First-principles data

Within r2SCAN+rVV10 on rev-vdW-DF2 geometries, an ordered monolayer of the phosphonic acid C12H11O3P (R-PO(OH)2 → RPO3H* + ½ H2, R = biphenyl-4-yl) on bare Cu(111) (3.64 molecules per nm², 1 per cell) (remark: this kind of calculation missed its lab check; such changes were mostly too negative) is found to have a work function change upon coating of -1.05 eV.